Computed values

* Zr$_2$PdSb$_3$(112) slab in P$\bar{4}$m2, #115: DFT (LDA) work function φ 4.59 eV
* B33 HfNi(010) slab in Cmcm, #63, spin-unpolarized: DFT (r2SCAN) work function φ 3.97 eV
* Cu$_2$InSe$_2$S(110) slab in C2/m, #12: DFT (r2SCAN) work function φ 5.37 eV
* TaIr$_2$Zn(110) slab in I4/mmm, #139: DFT (r2SCAN) work function φ 4.24 eV
* MgIn$_3$(111) slab in Pm$\bar{3}$m, #221: r2SCAN+rVV10 work function φ 3.93 eV
* Sc2Zr3N4 in P-3m1, (10-14) surface: DFT (PBEsol) work function φ 2.77 eV
* Hf$_3$Ge$_2$(100) slab in P4/mbm, #127: DFT (PBEsol) work function φ 3.81 eV
* Hf$_2$Zr$_2$O(100) slab in C2/m, #12: DFT (r2SCAN) work function φ 4.08 eV